First-principles data

ωB97M-V//r2SCAN+rVV10 gives Ta(NMe2)5 adsorbed on hydroxylated monoclinic HfO2(-111), with 2.3 terminal OH, 2.3 bridging OH and 2.3 H2O per nm² (molecular adsorbate, areal density 0.76 nm⁻²) (remark: not checked against measurements) an E$_{ads}$ (negative for stable adsorption) of -1.00 eV.
HSE06-D3//r2SCAN+rVV10 predicts that TiCp2Me2 adsorbed on hydroxylated α-Al2O3(0001), with 15.3 bridging OH per nm² (molecular adsorbate, areal density 0.73 nm⁻²) (remark: not checked against measurements) has an E$_{ads}$ (negative for stable adsorption) of -0.98 eV.
r2SCAN+rVV10 predicts that 1,2,4-triazole adsorbed on bare Co(0001) (coverage 1.19 per nm², intact) (remark: this method missed its lab check) has an E$_{ads}$ (negative for stable adsorption) of -1.18 eV.
r2SCAN+rVV10//rev-vdW-DF2 predicts that H2 adsorbed on Ru(10-15) precovered with 5.9 C2H5 per nm² (1.35 nm² cell) (remark: the same calculation in rev-vdW-DF2 missed its lab check on clean surfaces; the layer rearranges into a lower form than its reference; it may split as it lands; the search may have missed a lower arrangement of the layer) has an adsorption energy (negative values indicate binding) of -0.42 eV and a shift in adsorption energy vs. the clean surface (positive if weaker) of 0.34 eV.
RPBE//rev-vdW-DF2 gives HMe-amd adsorbed on Rh(111) (HMe-amd: N,N'-dimethylacetamidine) (remark: the same calculation in rev-vdW-DF2 missed its lab check) an adsorption energy (negative values indicate binding) of -0.20 eV and a formation energy relative to CH$_4$(g), NH$_3$(g) and H$_2$(g) of 5.12 eV.
rev-vdW-DF2 gives NH2 adsorbed on TiN(111), with a full layer of O in the places of the next N (coverage 1.08 per nm², intact) (remark: not checked against measurements; an idealized termination; a bond of the surface opens) an E$_{ads}$ (negative for stable adsorption) of -2.83 eV.
rev-vdW-DF2//r2SCAN+rVV10 predicts that Si2H6 adsorbed on Si(100)-(2×1), with one F on each dimer atom (coverage 0.85 per nm², intact) (remark: not checked against measurements; at best metastable, as a reacted form is lower in r2SCAN+rVV10) has an E$_{ads}$ (negative for stable adsorption) of -0.34 eV.
optB88-vdW//rev-vdW-DF2 predicts that CH$_3$CH$_2$CH$_3$ adsorbed at the (011) face of PtSi with Si termination (axis convention b < a < c) (remark: the same calculation in rev-vdW-DF2 missed its lab check) has an adsorption energy (negative values indicate binding) of -0.40 eV and a ΔE$_f$ [CH$_4$(g)/H$_2$(g) reference] of 0.93 eV.
RPBE-D3//r2SCAN+rVV10 predicts that CO adsorbed on Ge(100)-(2×1), with one H on each dimer atom (coverage 0.78 per nm², intact) (remark: not checked against measurements) has an E$_{ads}$ (negative for stable adsorption) of -0.14 eV.
RPBE-D3//r2SCAN+rVV10 gives WF$_6$ on GaN(0001) terminated by a 3:1 mix of NH$_2$ and NH$_3$ on the top Ga atoms (molecular adsorbate, areal density 0.95 nm⁻²) (remark: not checked against measurements; the gap nearly closes, so it's sensitive to the cell and method; the slab has an unscreened polarization field) an E$_{ads}$ (negative for stable adsorption) of -0.30 eV.
r2SCAN+rVV10 gives Ru(acac)3 adsorbed on the clean Mo(110) surface (molecular adsorbate, areal density 0.65 nm⁻²) (remark: this method missed its lab check; partly dissociated, with a bond stretched by over 18%; at best metastable, as a reacted form is lower in r2SCAN+rVV10) an E$_{ads}$ (negative for stable adsorption) of -6.61 eV.
rev-vdW-DF2 predicts that Ir(CH$_2$CHCH$_2$)$_3$ adsorbed at the (011) face of IrSi with Si termination (axis convention b < a < c) (remark: this method missed its lab check) has an adsorption energy (negative values indicate binding) of -2.29 eV and a formation energy (reference species: Ir(s), CH$_4$(g), H$_2$(g)) of 8.47 eV.
vdW-DF2 predicts that Mn(MeCp)(CO)3 adsorbed on bare Cu(111) (molecular adsorbate, areal density 1.14 nm⁻²) (remark: the same calculation in r2SCAN+rVV10 missed its lab check) has an E$_{ads}$ (negative for stable adsorption) of -0.53 eV.
optB88-vdW//rev-vdW-DF2 predicts that HN(CH3)2 adsorbed on Si-terminated TaSi2(10-12) (remark: the same calculation in rev-vdW-DF2 missed its lab check) has an adsorption energy (negative values indicate binding) of -1.21 eV and a formation energy relative to CH$_4$(g), NH$_3$(g) and H$_2$(g) of 0.67 eV.
ωB97M-V//r2SCAN+rVV10 predicts that AlEt3 adsorbed on AlN(0001), with NH2 on three in four of the top Al atoms and NH3 on the rest (molecular adsorbate, areal density 1.00 nm⁻²) (remark: not checked against measurements; the slab has an unscreened polarization field; counts from the monomer, though the vapour can be largely dimers) has an E$_{ads}$ (negative for stable adsorption) of -1.32 eV.
RPBE//rev-vdW-DF2 gives Si$_2$Cl$_6$ adsorbed on C54-TiSi$_2$(111) with Si termination (remark: the same calculation in rev-vdW-DF2 missed its lab check) an adsorption energy (negative values indicate binding) of 0.38 eV and a formation energy relative to HCl(g), SiH$_4$(g) and H$_2$(g) of -3.63 eV.